Simulation summary

[HSE06] Sr₅Al₉ [#166], r2SCAN structure: ⟨vF⟩ = 5.99 ×10⁵ m/s
[r2SCAN + spin-orbit coupling] Ni₈Bi₈SI [#75], r2SCAN structure: ⟨vF⟩ = 2.93 ×10⁵ m/s
[PBEsol] BaPd₂As₂ [#139], r2SCAN structure: ⟨vF⟩ = 6.00 ×10⁵ m/s
[LAK] CaPd₅ [#191], r2SCAN structure: ⟨vF⟩ = 4.86 ×10⁵ m/s